DFT results

Compound, Case, Functional, Remark, Aluminum-27 A-tensor principal value closest to zero [MHz], Intermediate-magnitude principal value of the ²⁷Al hyperfine tensor [MHz], Largest-magnitude principal value of the ²⁷Al hyperfine tensor [MHz]
wurtzite aluminium nitride, "Tc_{Al} defect, charge -1, spin 5/2, about C3v symmetry, nucleus: Al with 4 N at 1.84 to 1.90 Å, 3.15 Å from the atom with the most spin, mean of 3 alike", hybrid DFT (HSE06), the isotropic part lacks core polarization, 2.93, 3.50, 4.87